DFT results

| compound | symmetry | system | functional | remark | result |
|---|---|---|---|---|---|
| β-Si$_3$N$_4$(0001) covered with NH$_2$ (6.0 nm⁻²) and NH (6.0 nm⁻²) | - | band of the rock of NH2 bonded to Hf and Si (mixed with the twist of NH2 bonded to Hf and Si; one mode per cell) at the reacting site after the step N-H* + Hf(OMe)4 → N-Hf(OMe)3* + MeOH, 1.5 nm² cell | rev-vdW-DF2 | such values missed their lab check in r2SCAN+rVV10; the product may have lower forms; less sure, as it couples to atoms that were held | wave number (harmonic) 840 cm^-1 |
| GaN(0001) with 0.75 ML OH and 0.25 ML H$_2$O on the top-layer Ga atoms | - | band of the O-H stretch of weakly hydrogen-bonded OH bonded to Ga (5 modes per cell), 1.0 nm² cell | DFT (PBEsol) | the slab has an unscreened polarization field | harmonic freq. (intensity-weighted avg.) 3449 cm^-1 |
| α-cristobalite SiO2(101) with 4.9 NH2 per nm² | - | band of the symmetric N-H stretch of NH2 bonded to Si (4 modes per cell) at the reacting site after the step N-H* + HfCl4 → N-HfCl3* + HCl, 1.6 nm² cell | HSE06-D3(BJ) | such values missed their lab check in r2SCAN+rVV10; one of several forms of this termination; the product may have lower forms | harmonic freq. (intensity-weighted avg.) 3520 cm^-1 |
| OH-terminated α-Al$_2$O$_3$(0001) with 15.3 bridging OH nm⁻² | - | band of the umbrella of CH3 bonded to Si (3 modes per cell) at the reacting site after the step O-H* + SiMe3Cl → O-SiMe3* + HCl, 1.4 nm² cell | r²SCAN+rVV10 | such values missed their lab check in r2SCAN+rVV10; the product may have lower forms | harmonic freq. (intensity-weighted avg.) 1246 cm^-1; harmonic wavenumber after deuteration (H → D) 991 cm^-1 |
| SeZn | - | vacancy-hydrogen pair ($\mathrm{V_{Se}}$–$\mathrm{H_{i}}$), charge +1, C2v symmetry, local vibrational mode: the 2nd highest of 3, a bend or wag of H across its bonds to Zn and Zn | RPBE at r²SCAN's lattice | - | harmonic wavenumber for a supercell of 64 lattice sites with single-k-point sampling 797 cm^-1 |
| 4H-SiC | P63mc | interstitial H next to interstitial O, 4H polytype, charge -1, Cs symmetry, local vibrational mode: the 3rd highest of 4 | HSE06 at r²SCAN's lattice | the structure may be metastable in r2SCAN | wave number within the harmonic approximation 1348 cm^-1 |
| zircon-type HfO$_4$Si | - | boron-hydrogen pair ($\mathrm{B_{Si}}$–$\mathrm{H_{i}}$), charge 0, C1 symmetry, local vibrational mode: the 2nd highest of 4 | PBEsol at r²SCAN's lattice | its lab check passed, but had no case like this | wave number within the harmonic approximation 1165 cm^-1 |
| H-covered Ge(001)-2×1, with its top layer of Si | - | band of the Si-H stretch of SiH bonded to two Ge (one mode per cell) at the reacting site after the step H* + H* → H2(g) (with both atoms from the first of two neighbouring top atoms that aren't dimerised (SiH-H and SiH-H); each site atom also has an outer H), 2.6 nm² cell | rev-vdW-DF2 | the product may have lower forms | wave number (harmonic) 2078 cm^-1 |